## gas-phase ion-pair formation e⁻ + SiBr(NMe2) → SiBr⁺ + NMe2⁻ + e⁻
CCSD(T)//ωB97X-D3(BJ) results
remark: not checked against measurements
thermochemical threshold energy at 0 K: 10.80 eV

## Co(Me-amd)2 adsorbed on Al/Co-terminated CoAl(110), Me-amd: N,N'-dimethylacetamidinate
optB88-vdW//rev-vdW-DF2 results
remark: the same calculation in rev-vdW-DF2 missed its lab check
adsorption energy (negative if bound): -3.60 eV
formation energy (against Co(s), CH4(g), NH3(g) and H2(g)): 6.76 eV

## clean α-Al2O3(0001), surface Al atom (bonded to 3 O, and to C of the adsorbate; 0.3 Å above the adsorbate-free surface's top heavy atom) beside reacted CF2 (split into CF (on Al and O) and F (on Al)), adsorbate coverage of 0.73 per nm²
HSE06 ΔSCF on r²SCAN+rVV10 geometries results
remark: its lab check passed, but had no case like this; its calibration, in a metal, may not carry over; other products may be lower
core-level Al 2p3/2 binding energy (from the vacuum level of the adsorbate-free surface, calibrated to one measured line): 78.92 eV

## bare (110) face of molybdenum, reaction MoO2Br2 → MoOBr2* + O*, in-plane cell area 1.12 nm²
optB88-vdW//r²SCAN+rVV10 results
remark: r2SCAN+rVV10 missed its lab check on barriers; a higher saddle may lie on the way; a structure isn't fully relaxed; an unconfirmed saddle; the adsorbed molecule has a nearly broken bond
activation barrier (from the adsorbed state): 0.08 eV